[transition-state theory on optB88-vdW//r²SCAN+rVV10] clean W(110) surface, tricarbonyl(trimethylenemethane)ruthenium adsorbed on a full inhibitor layer of butanethiol (bound by BuSH → C4H9* + S* + ½ H2; 2.7 per nm²), 10 Pa gas pressure, 1.48 nm² cell (remark: not checked against measurements; with estimated vibrations): log10(equilibrium coverage) of the molecularly adsorbed species at 250 °C, as a fraction of sites and with reactions neglected = -7.4
[transition-state theory on optB88-vdW//r²SCAN+rVV10] amorphous SiO2 with 4.1 OH/nm², Si2Cl6 adsorbed on a full inhibitor layer of (dimethylamino)trimethylsilane (bound by SiMe3(NMe2) + H* → SiC3H9* + C2H7N; 2.8 per nm²), 10 Pa gas pressure, 1.45 nm² cell (remark: not checked against measurements; one patch of a glass that a learned potential made; the slab has a lower form; with estimated vibrations): log10(equilibrium coverage) of the molecularly adsorbed species at 400 °C, as a fraction of sites and with reactions neglected = -8.4
[transition-state theory on optB88-vdW//r²SCAN+rVV10] bare (100) face of TiN, MoCl5 adsorbed on a full inhibitor layer of pyridine (bound by pyridine → C5H4N* + ½ H2; 4.5 per nm²), 10 Pa gas pressure, 1.78 nm² cell (remark: not checked against measurements; each molecule is taken to wait as the bound ion; its electronic state is in doubt; the adsorbed precursor is ionized, so this holds only at about one per cell; with estimated vibrations): log10(equilibrium coverage) of the molecularly adsorbed species at 400 °C, as a fraction of sites and with reactions neglected = 0.0
[transition-state theory on optB88-vdW//r²SCAN+rVV10] amorphous Si3N4 with 4.3 NH2 and 4.3 NH per 100 Å² of surface, diethyl sulfide adsorbed, 10 Pa gas pressure, 1.16 nm² cell (remark: not checked against measurements; one patch of a glass that a learned potential made; the slab has a lower form): log10(equilibrium coverage) of the molecularly adsorbed species at 250 °C, as a fraction of sites and with reactions neglected = -5.6
[transition-state theory on optB88-vdW//r²SCAN+rVV10] clean Cu(111) surface, Hf(NO3)4 adsorbed, 10 Pa gas pressure, 0.88 nm² cell (remark: not checked against measurements; the adsorbed molecule has a nearly broken bond): log10(equilibrium coverage) of the molecularly adsorbed species at 250 °C, as a fraction of sites and with reactions neglected = -4.6
[transition-state theory on r²SCAN+rVV10] clean Ru(0001) surface, tetrakis(dimethylamido)hafnium adsorbed on a full inhibitor layer of butylphosphonic acid (bound by BuPO3H2 → PC4H10O3* + ½ H2; 5.7 per nm²), 10 Pa gas pressure, 1.57 nm² cell (remark: not checked against measurements; the reference layer relaxed to a lower form; with estimated vibrations): log10(equilibrium coverage) of the molecularly adsorbed species at 250 °C, as a fraction of sites and with reactions neglected = -8.6
[transition-state theory on optB88-vdW//r²SCAN+rVV10] amorphous Al2O3 with 7.2 OH/nm², tricarbonyl(cycloheptatriene)molybdenum adsorbed on a full inhibitor layer of ethanol (bound by EtOH + OH* → C2H5O* + H2O; 5.4 per nm²), less one molecule per cell,, 10 Pa gas pressure, 1.11 nm² cell (remark: not checked against measurements; one patch of a glass that a learned potential made; the slab has a lower form; with estimated vibrations): log10(equilibrium coverage) of the molecularly adsorbed species at 250 °C, as a fraction of sites and with reactions neglected = -4.3
[transition-state theory on HSE06-D3(BJ)//r²SCAN+rVV10] amorphous HfO2 with 6.7 OH/nm², methoxo(methyl)bis(methylcyclopentadienyl)hafnium adsorbed on a full inhibitor layer of aniline (bound by aniline + OH* → C6H6N* + H2O; 4.2 per nm²), 10 Pa gas pressure, 1.19 nm² cell (remark: not checked against measurements; one patch of a glass that a learned potential made; with estimated vibrations): log10(equilibrium coverage) of the molecularly adsorbed species at 250 °C, as a fraction of sites and with reactions neglected = -7.5
[transition-state theory on HSE06-D3(BJ)//r²SCAN+rVV10] amorphous Ta2O5 with 4.7 OH/nm², Hf(NO3)4 adsorbed, 10 Pa gas pressure, 1.27 nm² cell (remark: not checked against measurements; one patch of a glass that a learned potential made; the slab has a lower form): log10(equilibrium coverage) of the molecularly adsorbed species at 250 °C, as a fraction of sites and with reactions neglected = 0.0